Computed values

Within DFT-LDA, cassiterite (SnO2) is found to have an E_form of -2.10 eV per atom. Experiment gives it a formation enthalpy of -577.63 kJ/mol (tetragonal, 298 K).

Within PET-OMAD-S (machine-learned potential), SrCaCd4P4 (C2/m) is found to have an E_form of -0.60 eV per atom.

Mo6AlPt (Pm-3) was studied in DFT (PBE) (remark: doubtful: it includes the strain energy of another functional's geometry), where its E_form equals -0.17 eV per atom.

Si5C4Ge (R3m) was studied in MS2 (remark: doubtful: it includes the strain energy of another functional's geometry), where its E_form equals 0.01 eV per atom.

Within PET-MAD-S 1.6 (machine-learned potential), AuGaNI (R3m) (remark: doubtful: it includes the strain energy of another functional's geometry) is found to have an E_form of 0.20 eV per atom.

Within r2SCAN meta-GGA, Li2AgPb (F-43m) is found to have an E_form of -0.30 eV per atom.

Within DFT (PBEsol), YIn5N6 (P2/m) is found to have an E_form of -0.21 eV per atom.

Li2Ta2O3Te3 (R3) was studied in DFT (PBEsol), where its E_form equals -1.25 eV per atom.

Within PBE+U, Gd3Mn4Co7B4 (Cmmm) is found to have an E_form of -0.27 eV per atom.

SrBaHf2O6 (P4/mmm) was studied in LAK (remark: doubtful: it includes the strain energy of another functional's geometry), where its E_form equals -3.73 eV per atom.

SnPbSi2O8 (Imm2) was studied in r2SCAN meta-GGA, where its E_form equals -2.00 eV per atom.

TmNi3Al4O12 (Im-3) was studied in PBE+U, where its E_form equals -2.56 eV per atom.

TiZr2Ge (R-3m) was studied in DFT (PBE) (remark: not the ground state), where its E_form equals -0.20 eV per atom.

Within DFT (PBEsol), MgZr2P3Cl (P4/mmm) is found to have an E_form of -1.07 eV per atom.

Within WC, CuGaO2 (R3m) (remark: doubtful: it includes the strain energy of another functional's geometry) is found to have an E_form of -1.10 eV per atom.

Within DFT (PBEsol), Sr3Sc3In2C2 (P-4m2) is found to have an E_form of -0.10 eV per atom.

TaNbVN3 (P-6m2) (P-6m2 site ordering, fraction of unlike pairs = 0%) was studied in revPBE (remark: doubtful: it includes the strain energy of another functional's geometry), where its E_form equals -1.16 eV per atom.

Within DFT (PBEsol), Mg2Dy (P63/mmc) is found to have an E_form of 0.02 eV per atom.

Within DFT (PBEsol), TiVSi4 (Amm2) is found to have an E_form of -0.52 eV per atom.

LuSiGeNbO8 (I-4m2) was studied in DFT-LDA (remark: doubtful), where its E_form equals -2.97 eV per atom.

Within PBE+U, Eu2Zn2P3 (C2/m) is found to have an E_form of -0.83 eV per atom.

CoNiSb6 (C2/m) was studied in DFT (PBE), where its E_form equals -0.16 eV per atom.

GaB3N2Sb2 (Cm) was studied in r2SCAN+D3(BJ) (remark: doubtful: it includes the strain energy of another functional's geometry), where its E_form equals -0.02 eV per atom.

Within PET-OMAD-S (machine-learned potential), YScGaN3 (I4mm) is found to have an E_form of -1.25 eV per atom.